SrRh2Zn, (11-20)-oriented slab, approximately 11 Å thick, indexed in the ordered unit cell, with Ru on the outermost Rh sites / r²SCAN / E_vac − E_F: 3.82 eV
CrAlF6 (11-20) surface (R-3), 5.0-Å-thick slab / r²SCAN / net spin moment: 0.38 μB/atom
TaRu2Pt (P4/mmm), neutral carbon interstitial, cell size N_atoms = 32 / HSE06 / DOS near E_F (about ±0.4 eV): 0.320 states/eV per atom
Hg5ZnTe6 (P3m1), neutral mercury vacancy (site 5 of 5), cell size N_atoms = 48 / LDA (remark: doubtful) / total spin magnetic moment of the cell: 0.000 μ_B
V2CdBr6 (C2/m) / LDA (remark: not the ground state) / atomic volume: 24.9 A^3/atom
ScAg2Zn (Cmcm) / r²SCAN / DOS near E_F (about ±0.2 eV): 0.558 states/eV per atom
SrGeO3 (Pm-3m), tantalum at the strontium position, 1/8 substitution / vdW-DF3-opt1 (remark: doubtful: it includes the strain energy of another functional's geometry) / substitution energy E_sub: 3.19 eV
ZnAs2F12 (P-1), two-dimensional crystal, 2 ML / rVV10 / cleavage energy E_cl: 0.24 J m-2
HfTi4C5 (I4/mmm), (110) surface, 8.7 Å film / optB88-vdW / E_vac − E_F: 4.61 eV
CdInPSe (11-20) surface (R3m), 4.2-Å-thick slab / vdW-DF / ionisation energy: 5.67 eV
Ni3Fe4Cu (Cmmm) / r²SCAN / energy of mixing ΔE_mix (reference states: Ni3Cu5 and Ni3Fe5, both in space group Cmmm): -26.77 meV atom⁻¹ / ν_H: 0.304 / longitudinal sound velocity v_l (polycrystalline): 6.004 km s⁻¹ / transverse elastic wave velocity in the polycrystal: 3.188 km s⁻¹ / Debye temperature from elastic constants: 472.8 K
Nb8Rh (I4/mmm), (110) surface, 13.7 Å film / LDA / E_vac − E_F: 4.36 eV
Y4CuZn2Ga (R-3m), magnesium at the zinc position, 1/8 substitution / r2SCAN+SOC / DOS near E_F (about ±0.4 eV): 0.738 states/eV per atom
ZrPd6In (P4/mmm), niobium at the zirconium position, 1/4 substitution / PBEsol / substitution energy E_sub: 1.33 eV
WMoSiGe3 (Amm2), neutral Si-on-W antisite, 36-atom cell, from the pure elements / r2SCAN+SOC (remark: doubtful: it includes the strain energy of another functional's geometry) / ΔE_f: 4.43 eV
TiWPt2Si4 (P4/mmm), vanadium at the titanium position, 1/4 substitution / r²SCAN / a-axis lattice constant: 4.140 Å / unit-cell parameter c: 6.492 Å / average nearest-neighbor distance at the 14-coordinate dopant site: 2.788 Å / relative change in mean atomic volume: -0.517 %
Zr4Ru5Ga (P4/mmm), neutral Ga vacancy, 40-atom cell, from the pure elements / r2SCAN+SOC (remark: doubtful: it includes the strain energy of another functional's geometry) / ΔE_f: 3.21 eV
ordered Hf0.25Zr0.25Ti0.5N (P4mm), niobium at the titanium position (site 2 of 2), 1/8 substitution / r2SCAN+SOC / substitution energy E_sub: 1.36 eV
Mg3ZnO4 (P4/nmm), (100) surface, 7.5 Å film / HISS / calculated min. direct gap: 3.205 eV
TiZn (P4/mmm), manganese at the titanium position, 1/16 substitution / PBEsol / DOS near E_F (about ±0.4 eV): 0.964 states/eV per atom / spin polarization near the Fermi level: 0.22 % / total spin magnetic moment of the cell: 0.267 μ_B / maximum local spin moment: 1.423 μ_B
sillimanite (Al2SiO5), arsenic at the silicon position, 1/4 substitution / WC / total spin magnetic moment of the cell: 1 μ_B / maximum local spin moment: 0.308 μ_B
LaAu2Ge2 (P4/nmm), neutral lanthanum antisite on the gold site (5-fold site), 30-atom cell, μ_i = μ_i(pure element) / PET-OMAD-S (machine-learned potential) / ΔE_f: 1.17 eV
Ga2SiSe (110) surface (I-42d), 4.0-Å-thick slab / r2SCAN+rVV10 / surface energy γ: 0.69 J m-2
ordered PbS0.2Te0.8 (Immm) / r²SCAN (remark: doubtful) / directionally averaged hole effective mass (harmonic mean): 0.161 m_0